First-principles data

Calculations on monoclinic Si4CSn3 (No. 8) with DFT (PBEsol) (remark: doubtful) yield a mean density of states in a window of roughly ±0.4 eV centred on EF of 0.308 states/eV per atom. Calculations on an Ag_In^{0} center in orthorhombic SrAgIn2 (No. 63) (32-atom cell) with DFT (PBEsol) yield a mean density of states in a window of roughly ±0.4 eV centred on EF of 0.411 states/eV per atom. With r2SCAN+SOC, we obtain for orthorhombic In4N2PSb (No. 38) a mean density of states in a window of roughly ±0.4 eV centred on EF of 0.159 states/eV per atom. With r2SCAN meta-GGA, we obtain for cubic V2Pd (No. 227) (remark: doubtful: the average over energy may be far from the value at the Fermi level itself, and can even change the other way) a mean density of states in a window of roughly ±0.4 eV centred on EF of 0.900 states/eV per atom. Calculations on Na substituting for Sr in Sr2Ir3Rh (R-3m) (1 in 8) with DFT (PBEsol) yield a mean density of states in a window of roughly ±0.4 eV centred on EF of 1.020 states/eV per atom. With rev-vdW-DF2, we obtain for an Ag_Mo center in orthorhombic MoP2 (No. 36) (1 in 12) a mean density of states in a window of roughly ±0.4 eV centred on EF of 0.239 states/eV per atom. Calculations on AuAg7 (Fm-3m) with HSE06 hybrid DFT yield a mean density of states in a window of roughly ±0.4 eV centred on EF of 0.237 states/eV per atom. Calculations on Nb substituting for Zr in ZrNiCuSi2 (I-4m2) (1 in 5) with HSE06 hybrid DFT yield a mean density of states in a window of roughly ±0.4 eV centred on EF of 0.218 states/eV per atom. Calculations on a V_Pt^{0} center in cubic CaPt4Ag (No. 216) (24-atom cell) with BEEF-vdW yield a mean density of states in a window of roughly ±0.4 eV centred on EF of 0.563 states/eV per atom. With r2SCAN meta-GGA, we obtain for tetragonal Ta2NbW5 (No. 115) a mean density of states in a window of roughly ±0.4 eV centred on EF of 0.532 states/eV per atom. With DFT (PBEsol), we obtain for Yb2FeS4 thiospinel (remark: doubtful) a mean density of states in a window of roughly ±0.4 eV centred on EF of 3.152 states/eV per atom and a spin polarization near EF of 26.62 %. Calculations on monoclinic Ti3CuGa3 (No. 12) with vdW-DF3-opt1 yield a mean density of states in a window of roughly ±0.4 eV centred on EF of 0.751 states/eV per atom. With DFT (PBEsol), we obtain for a V_Pd^{0} center (11-fold site) in tetragonal Pd5CuAs (No. 123) (28-atom cell) a mean density of states in a window of roughly ±0.4 eV centred on EF of 0.615 states/eV per atom. Calculations on a neutral Se vacancy (next to 1 Sn and 2 Ta) in TaSn2S4Se2 (P1) (36-atom cell) with HSEsol yield a mean density of states in a window of roughly ±0.4 eV centred on EF of 0.158 states/eV per atom. Calculations on Cd substituting for Al in TaCu2Al (P4mm) (1 in 8) with DFT (PBEsol) yield a mean density of states in a window of roughly ±0.4 eV centred on EF of 0.422 states/eV per atom. Calculations on an Au_Pd center (site 2 of 2) in tetragonal TiPd3 (No. 139) (1 in 24) with DFT (PBEsol) yield a mean density of states in a window of roughly ±0.4 eV centred on EF of 0.602 states/eV per atom. With DFT (PBEsol), we obtain for monoclinic La4PtAu3Ge8 (No. 8) (remark: doubtful) a mean density of states in a window of roughly ±0.4 eV centred on EF of 0.338 states/eV per atom. With HSEsol, we obtain for a S_Te center in trigonal Zr6RuTe2 (No. 157) (1 in 6) a mean density of states in a window of roughly ±0.4 eV centred on EF of 0.535 states/eV per atom. Calculations on a Hf_Ti center in orthorhombic ZrTiTa2N4 (No. 25) (1 in 4) with r2SCAN meta-GGA yield a mean density of states in a window of roughly ±0.4 eV centred on EF of 0.344 states/eV per atom. With AM05, we obtain for orthorhombic Ag5AuSn2 (No. 38) (remark: doubtful) a mean density of states in a window of roughly ±0.4 eV centred on EF of 0.307 states/eV per atom. Calculations on a V_La^{0} center in triclinic LaTiO3 (No. 2) (30-atom cell) with DFT (PBEsol) (remark: doubtful: the average over energy may be far from the value at the Fermi level itself, and can even change the other way) yield a mean density of states in a window of roughly ±0.4 eV centred on EF of 0.174 states/eV per atom. Calculations on a Ga_Si center (site 2 of 3) in tetragonal Ru7Ge2Si5 (No. 123) (20% Ga) with r2SCAN+rVV10 yield a mean density of states in a window of roughly ±0.4 eV centred on EF of 0.194 states/eV per atom. With DFT (PBEsol), we obtain for A15 Mo3Ge (No. 223) a mean density of states in a window of roughly ±0.4 eV centred on EF of 0.504 states/eV per atom. With r2SCAN+rVV10, we obtain for Pb substituting for In in Ni2AuIn2 (P4/mbm) (1 in 12) a mean density of states in a window of roughly ±0.4 eV centred on EF of 0.461 states/eV per atom. With HSE06 hybrid DFT, we obtain for a V_Zn^{0} center in Ti3ZnC2 MAX phase (48-atom cell) a mean density of states in a window of roughly ±0.4 eV centred on EF of 0.325 states/eV per atom. With optPBE-vdW, we obtain for orthorhombic Ag5Al (No. 59) (remark: doubtful) a mean density of states in a window of roughly ±0.4 eV centred on EF of 0.309 states/eV per atom. Calculations on Sr2FePtSn6 (Amm2) with BEEF-vdW yield a mean density of states in a window of roughly ±0.4 eV centred on EF of 0.585 states/eV per atom and a mixing energy relative to SrFeSn3 and SrPtSn3 in the I4mm structure of 5.106 meV/atom. With GAM, we obtain for cubic Mn2FeSn (No. 216) a mean density of states in a window of roughly ±0.4 eV centred on EF of 0.923 states/eV per atom, a spin polarization near EF of -41.08 % and a maximum spin magnetic moment on a single atom of 3.235 Bohr magnetons. Calculations on trigonal HfZrCN (No. 156) with HSE06 hybrid DFT yield a mean density of states in a window of roughly ±0.4 eV centred on EF of 0.187 states/eV per atom. Calculations on Ti3In (P4/mmm) with HISS yield a mean density of states in a window of roughly ±0.4 eV centred on EF of 0.601 states/eV per atom. With r2SCAN+D3(BJ), we obtain for HfSnS2Te2 (P3m1) a mean density of states in a window of roughly ±0.4 eV centred on EF of 0.302 states/eV per atom. With MS1, we obtain for monoclinic La4PdPSe2 (No. 10) a mean density of states in a window of roughly ±0.4 eV centred on EF of 0.685 states/eV per atom.